Within PBEsol on HSE06 geometries, an O atom occupying an As lattice site next to a Si atom occupying a Ga lattice site (O_As–Si_Ga) in GaAs (charge -1, spin 1/2, about Cs symmetry, nucleus: As with 4 Ga at 2.43 to 2.53 Å, 2.53 Å from the atom with the most spin, mean of 2 alike) (remark: this charge is never the stable one; not a gapped ground state in this method) is found to have an arsenic-75 quadrupolar coupling constant C_Q of -32.6 MHz and a spin-up minus spin-down electron count in the atom's Voronoi cell of 0.030 electrons.